Formula, Space group, Theory, Remark, Volume [Å³ per atom]
Sr2RuSnO6, I4/m, DFT (LDA), not the ground state, 12
HfZrTi2Mo2N6, "Pm, no. 6", DFT (r2SCAN), -, 11